DFT-r2SCAN predicts that Cl2 O5 Sc2 Sr3 (I4/mmm) has an electron occupation of the 3d subshell per scandium atom of 1.3, a centroid of the occupied Sc 3d PDOS (E_VBM = 0) of -2.34 eV, an electron occupation of the 2p subshell per oxygen atom of 5.1, a centroid of the occupied O 2p PDOS (E_VBM = 0) of -1.70 eV, an electron occupation of the 3p subshell per chlorine atom of 5.7 and a centroid of the occupied Cl 3p PDOS (E_VBM = 0) of -2.94 eV.
DFT-r2SCAN predicts that In1 Pt1 Zn1 (P-62m) has an electron occupation of the 5p subshell per indium atom of 2.3 and an occupied In 5p band center relative to the Fermi level of -4.11 eV.
r2SCAN+rVV10 predicts that Au1 Sb2 Sn4 (C2/m) has an electron occupation of the 5s subshell per antimony atom of 1.6, an occupied Sb 5s band center relative to the Fermi level of -9.54 eV, an electron occupation of the 5p subshell per antimony atom of 3.3 and an occupied Sb 5p band center relative to the Fermi level of -3.22 eV.
DFT-r2SCAN gives C1 Ge1 Si1 Y4 (Cmcm) an electron occupation of the 4d subshell per yttrium atom of 1.9, an electron occupation of the 4s subshell per germanium atom of 1.4, an occupied Ge 4s band center relative to the Fermi level of -8.22 eV, an electron occupation of the 4p subshell per germanium atom of 3.4, an occupied Ge 4p band center relative to the Fermi level of -1.93 eV and an electron occupation of the 3p subshell per silicon atom of 3.4.